First-principles data

r²SCAN+rVV10 gives the reaction H* + H* → H2(g) (recombinative desorption) at neighbouring atoms of two dimers in one row (Ge-H and Ge-H) on H:Ge(001)-2×1 with one Ga atom paired with the first atom in its dimer (H-free Ga, 2.56 nm² cell) (remark: this method missed its lab check on barriers) an activation barrier of 1.63 eV and a reverse barrier (from the adsorbed products) of 0.18 eV.
GGA-PBEsol predicts that Ba-alloyed SrTiO₃ perovskite with 1 Ba on the Sr sublattice per 4 formula units ((001) film clamped to the lattice of SrMoO3, space group Pmm2) (remark: not checked against measurements; for one orientation of the dopants; its symmetry isn't settled) has a strain energy relative to the stress-free cell of 4.5 meV per formula unit, a mean in-plane stress (positive if tensile) of 1.6 GPa and an imposed biaxial strain (positive if tensile) of 0.85 %.
PBE0-D3(BJ)//ωB97X-D3(BJ) predicts that dissociative attachment of a free electron to an isolated BiF molecule producing Bi and F⁻ (remark: not checked against measurements) has a thermochemical threshold energy at 0 K of 0.64 eV.
r²SCAN+rVV10 gives an inhibitor layer of 2,2,6,6-tetramethyl-3,5-heptanedione (enol) (bound by Hthd → C11H19O2* + ½ H2) on clean molybdenum (110) surface (1.54 nm² supercell, coverage of 0.7 molecules/nm²) a fraction of the surface covered by the molecules' van der Waals spheres of 0.36, a diameter of the widest opening of 6.6 Å and a mean height of the molecules' top atoms above the surface of 5.2 Å.